Simulation summary

Task: estimate the r²SCAN result for N on Ga's site in wurtzite GaN (P63mc) (charge 0, C3v symmetry, local vibrational mode: the highest of 4 found about its light atoms) (remark: the structure may be metastable in r2SCAN; further local modes may be missing; may depend on the cell's size and k-points; may lie within the host's longitudinal optical band).
Answer: Δω_harm (¹⁴N → ¹⁵N at the defect N) -6.7 cm^-1